DFT results

r2SCAN meta-GGA run on rhombohedral Ba6Ru2ON6 [R-3, No. 148] finished: net spin moment = 0.00 μB/atom
r²SCAN+U run on trigonal CoVAsO6 [P-31c, No. 163] (remark: has imaginary modes) finished: min. phonon freq. (imag. as negative) = -82 cm⁻¹, ω_max = 739 cm⁻¹
r²SCAN and r²SCAN+rVV10 run on β-vanadia finished: ε_inf = 6.11, ε_ionic = 22.8, index of refraction = 2.47, Δn = 0.634, sub-bandgap reflectance = 0.180, electronic contribution to the polarizability = 11.7 Å³ per formula unit; vs measured: V2O5 (Pmmn): electronic permittivity 4, refractive index 2.42
r2SCAN meta-GGA run on orthorhombic FeAl2 [Fddd, No. 70] finished: one-dimensional r.m.s. amplitude of vibration of iron atoms at 298 K = 0.064 Å, one-dimensional r.m.s. amplitude of vibration of aluminum atoms at 298 K = 0.075 Å
r2SCAN meta-GGA run on trigonal SrVTeO6 [P312, No. 149] finished: ω_max = 724 cm⁻¹, highest LO phonon frequency at Γ = 718 cm⁻¹, average phonon wavenumber = 372 cm⁻¹, Debye temperature from the mean phonon frequency = 713 K, largest phonon band gap = 21 cm⁻¹, zero-point energy (ZPE) = 69.1 meV/atom
r2SCAN meta-GGA run on monoclinic ZnAl4O7 [C2/c, No. 15] finished: square root of the a-axis mean-square displacement of Zn at 298 K = 0.079 Å, Zn rms displacement from equilibrium along b, ⟨u_b²⟩^(1/2), at 298 K = 0.097 Å, Zn c-axis RMS displacement at 298 K = 0.073 Å, square root of the a-axis mean-square displacement of Al at 298 K = 0.069 Å, Al rms displacement from equilibrium along b, ⟨u_b²⟩^(1/2), at 298 K = 0.070 Å, Al c-axis RMS displacement at 298 K = 0.071 Å
r2SCAN meta-GGA run on LiBeAs [P4/nmm], at 300 K finished: lattice component of thermal conductivity (κl) = 8.2 W/m-K, κL (isotopically pure) = 8.2 W/m-K, phonon thermal conductivity for a grain size of 100 nm = 5.8 W/m-K, lattice thermal diffusivity αL = 3.3 mm²/s, heat capacity at constant volume (Cv) = 2.44 MJ/(m³ K), anharmonic phonon linewidth as a percentage of phonon frequency (weighted by heat capacity) = 2.8
r²SCAN+rVV10 run on triclinic PtAu2F8 [P-1, No. 2], at 300 kelvin finished: lattice thermal conductivity along the a axis = 2.1 W/m-K, b-axis lattice thermal conductivity = 1.9 W/m-K, κ_lat (c axis) = 1.9 W/m-K
HSE06 with spin–orbit coupling run on orthorhombic MgAuO2 [Cmmm, No. 65], hole transport finished: thermopower at 300 K for a doping level of 1e+18 cm⁻³ = 390 μV/K, thermopower at 300 K for a doping level of 1e+19 cm⁻³ = 201 μV/K, thermopower at 300 K for a doping level of 1e+20 cm⁻³ = 64 μV/K
r²SCAN with spin–orbit coupling run on orthorhombic CaIn2S4 (calcium indium sulfide) [Cccm, No. 66], electrons as charge carriers finished: (S²σ/τ)_max at T = 300 K = 16 ×10¹⁰ W/(m K² s), (S²σ/τ)_max at T = 600 K = 32 ×10¹⁰ W/(m K² s), (S²σ/τ)_max at T = 900 K = 42 ×10¹⁰ W/(m K² s)
r²SCAN+rVV10 run on orthorhombic Rb2AuBi [Cmcm, No. 63] (remark: without LO-TO splitting) finished: highest-frequency Γ mode without LO–TO splitting = 151 cm⁻¹
r2SCAN meta-GGA run on MnP-type nickel monosilicide finished: ħω_max = 51 meV
r2SCAN meta-GGA run on tetragonal TiSnO4 [I-4m2, No. 119] (remark: signs depend on the cell's orientation) finished: linear EO (Pockels) coefficient r51 = 46.6 pm/V, linear EO (Pockels) coefficient r13 = 4.84 pm/V
r2SCAN meta-GGA run on monoclinic Hf2(PO4)2(SO4) [Cc, No. 9] (remark: signs depend on the cell's orientation) finished: ionic contribution to the electro-optic coefficient r11 = 0.78 pm/V, ionic contribution to the electro-optic coefficient r62 = 0.32 pm/V, ionic contribution to the electro-optic coefficient r23 = -0.12 pm/V, ionic contribution to the electro-optic coefficient r51 = 0.09 pm/V, ionic contribution to the electro-optic coefficient r53 = 0.33 pm/V, ionic contribution to the electro-optic coefficient r13 = -0.01 pm/V
r2SCAN meta-GGA run on Li4WO5 [P-1] finished: one-dimensional r.m.s. amplitude of vibration of lithium atoms at 298 K = 0.125 Å, one-dimensional r.m.s. amplitude of vibration of tungsten atoms at 298 K = 0.067 Å, one-dimensional r.m.s. amplitude of vibration of oxygen atoms at 298 K = 0.080 Å
HSE06 with spin–orbit coupling run on gamma-Ca2SiO4 [Pnma], electrons finished: thermopower at 300 K for a doping level of 1e+18 cm⁻³ = -417 μV/K, thermopower at 300 K for a doping level of 1e+19 cm⁻³ = -225 μV/K, thermopower at 300 K for a doping level of 1e+20 cm⁻³ = -74 μV/K